DFT results

formula & case & method & remark & result \\
\hline
amorphous SiO2 between Ru(0001) electrodes with 1.1 more O per nm² & Si atom (bonded to 3 O at 1.63 to 1.66 Å and 1 Si at 2.51 Å; 1.4 Å from the defect's centre; 4.8 Å into the amorphous SiO2 from the electrode's outer plane) at an O vacancy (3.8 Å into the amorphous SiO2 from the electrode's outer plane) in a stack & r2SCAN ΔSCF & atoms' shifts narrowly missed their lab check; one small model of the interface; the shift's zero is unsure by a few tenths of an eV; the frozen core made Si's shifts 12% too large in test molecules & Si 2p core-level shift (CLS) referenced to the average binding energy 3 to 5.5 Å from the metal in amorphous SiO$_{2}$ with the defect absent -1.11 eV \\
an O vacancy in amorphous In-Ti oxide (In:Ti = 5:1) & mean over 3 sites with 3 In + 1 Ti around the O site, Fermi level at the conduction band minimum, against ½O2 & hybrid DFT (HSE06) & a learned potential made the glass; not checked against measurements; single trapped electrons weren't searched, and may be lower in hybrids & ΔE$_{f}$ (charge +2) 2.75 eV \\
interstitial H near the interface of Si2N2O on Si(001) & 0.8 Å into the amorphous Si2N2O from interface 1, bonded to 1 Si at charge +1, bonded to 1 Si at charge -1 & hybrid DFT (HSE06) & one site in one model & net spin moment, q = +1 0.00 μ_B; d(H–Si), shortest bond of the H atom, q = +1 1.469 Å; q$_{IAO}$(H), charge state +1 -0.15 e \\
gas-phase oxidative addition WCp2 + H2S → WHCp2(SH) & - & transition-state theory with Eckart tunneling on ωB97M-V//ωB97X-D3(BJ) & this method missed its lab check on rates; part of the path wasn't followed, so the barrier may be higher; needs a change of spin, so may be far slower; may be far slower at low pressure; a path in another spin may be far faster; strong spin-orbit coupling is left out & log10 of the per-collision reaction probability at 100 °C for the triplet pathway in the high-pressure limit -9.3; log10 of the per-collision reaction probability at 200 °C for the triplet pathway in the high-pressure limit -8.1; log10 of the per-collision reaction probability at 300 °C for the triplet pathway in the high-pressure limit -7.3; log10 of the per-collision reaction probability at 400 °C for the triplet pathway in the high-pressure limit -6.8 \\
Al2O3 on Si(001) & O atom (bonded to 1 Si at 1.61 Å and 1 Al at 1.76 Å with an angle of 131°; 3.0 Å from the defect's centre; 0.2 Å into the amorphous Al2O3 from the interface) at a Si dangling bond (backed by two Si and one O) with P in place of the Si (charge -1; spin moment 1 μB; 0.8 Å into the Si from the interface) in a stack & HSE06 ΔSCF & atoms' shifts narrowly missed their lab check; one small model of the interface; the mean of any spin-split line; includes a wider rearrangement of the stack & O 1s core-level shift (CLS) referenced to the same atom in the defect-free cell -1.19 eV \\
γ-polytype InSe (R3m) where Cl occupies 2% of the Se sites, dopant density 3.4 × 10²⁰ cm⁻³ & bulk layered crystal, periodic array of neutral dopants, site beside 3 In (in its layer's upper half, along z), at the undoped r2SCAN+rVV10 lattice, no spin-orbit coupling & r2SCAN on r2SCAN+rVV10 geometries & the same calculation in HSE06 missed its lab check; the sampled k-points may miss some valleys & electron conductivity effective mass 0.333 m0; unscreened plasma frequency 1.19 eV \\
interstitial H near the interface of amorphous HfO2 on monolayer WSe2 & 0.4 Å into the monolayer WSe2 from interface 2, bonded to 1 O at charge +1, bonded to 2 Hf at charge -1 & r2SCAN+rVV10 & one site in one model; shallow levels aren't counted & lowest-energy charge state throughout the monolayer WSe$_{2}$ gap 1 e \\
amorphous-phase GeSe$_{2}$ & reaction Se-Se + HCl → Se-Cl + H-Se of one molecule with one Se-Se bond, at one 2.4 Å bond picked for a low transition state, with the attacked Se bonded to 1 Ge and 1 Se, and the leaving Se to 1 Ge and 1 Se at an angle of 94° to the bond & r2SCAN+rVV10 & this method missed its lab check on reaction energies; a learned potential made the glass & Δ$_{r}$G at 25 °C and gas partial pressures of 1 bar each 1.20 eV; Δ$_{r}$G at 400 °C and gas partial pressures of 1 bar each 1.73 eV; Δ$_{r}$G at 900 °C and gas partial pressures of 1 bar each 2.41 eV \\